DFT results

## Ga2SeS, freestanding sheet
DFT-LDA results
remark: doubtful
electron affinity (EA): 4.09 eV

## (100) Al2GaAsSb2 surface in Imm2, orthorhombic, 8.5 Å film
r²SCAN+D3(BJ) results
electron affinity (EA): 4.09 eV

## Sb2Se2Te in R-3m, rhombohedral, freestanding sheet, 1 layer
r²SCAN+D3(BJ) results
electron affinity (EA): 4.49 eV

## GeSSe in P3m1, sheet, 4 layers
hybrid DFT (HSE06) results
remark: doubtful: the step to a band edge, which was taken from another method's bands, may not hold here
electron affinity (EA): 6.21 eV

## LiCl in P63mc, (11-20) surface, 11.8 Å film
PBE+D3(BJ) results
electron affinity (EA): 1.73 eV

## (010) TiHfO4 surface in P2_1/m, monoclinic, 5.5 Å film
WC results
electron affinity (EA): 3.67 eV

## MgLiN, slab model of the (101) surface, about 12 Å thick, with K for the outermost Li
DFT (PBE) results
electron affinity (EA): 1.36 eV

## CdSe, slab model of the (110) surface, about 8 Å thick
DFT (r2SCAN) results
electron affinity (EA): 4.83 eV

## (101) bct C surface in I4/mmm, tetragonal, 10.8 Å film, hydrogen-capped
DFT (PBE) results
electron affinity (EA): 0.96 eV

## Ga2AsP in Cm, (010) surface, 17.6 Å film
HSE06@PBE results
electron affinity (EA): 3.61 eV

## (110) thortveitite-type Lu2Si2O7 surface, 16.0 Å film
DFT (PBE) results
electron affinity (EA): 2.50 eV

## (110) InSb surface, 9.2 Å film
vdW-DF-C09 results
electron affinity (EA): 3.77 eV
lab value: electron affinity = 4.59 eV (single crystal, (110) face, photoelectric threshold minus gap)

## Bi2Te3 in R-3m, rhombohedral, freestanding sheet, 2 layers
vdW-DF-C09 results
electron affinity (EA): 4.44 eV
lab value: Bi2Te3 (R-3m): electron affinity = 5.2 eV

## (101) Bi2O2Se surface in I4/mmm, tetragonal, 3.7 Å film
DFT (PBEsol) results
electron affinity (EA): 3.44 eV

## 2H beta-GaSe, freestanding sheet, 1 layer
DFT (r2SCAN) results
electron affinity (EA): 3.57 eV
lab value: GaSe (phase not stated): electron affinity = 3.35 eV

## (100) Li3PS4 surface in I-42m, tetragonal, 11.1 Å film
DFT (PBEsol) results
electron affinity (EA): 3.48 eV